Calculated properties

With r2SCAN+rVV10, we obtain for trigonal CsAlWSi2N5 in P3m1 a volume of 21 Å³/atom.